Calculated properties

With RPBE on rescaled r2SCAN geometries, we obtain for He trapped at a vacancy of N in TiAlN2 [I41/amd] (He next to 2 Ti and 1 Al and 3 N) (remark: not checked against measurements) an interstitial He–vacancy binding energy without zero-point correction (positive = attractive) of 1.39 eV and a trapping energy of interstitial helium at the vacancy (positive if trapping is favourable, including r2SCAN zero-point energy) of 1.43 eV.
With RPBE, we obtain for the He–vacancy complex in Co (cobalt) [P63/mmc] (ferromagnetic, He next to 12 Co) (remark: not checked against measurements) an interstitial He–vacancy binding energy without zero-point correction (positive = attractive) of 2.50 eV and a vacancy trapping energy of interstitial helium with zero-point correction (positive when trapping is favorable) of 2.52 eV.
Calculations on He bound to the Mo vacancy in AlMo3 [Pm-3n] (He next to 10 Mo and 4 Al) with PBEsol on rescaled r2SCAN geometries (remark: not checked against measurements) yield an interstitial He–vacancy binding energy without zero-point correction (positive = attractive) of 3.45 eV and a trapping energy of interstitial helium at the vacancy (positive if trapping is favourable, including r2SCAN zero-point energy) of 3.47 eV.